In2Ga2SSe3 (No. 156) by PBE+D3(BJ) => a 3.853 Å, lattice parameter c 16.24 Å, theoretical density 5.076 g/cc, mean nearest-neighbour distance 2.536 Å, smallest first-neighbour distance of sulfur 2.428 Å, longest S–neighbour distance in the first coordination sphere 2.428 Å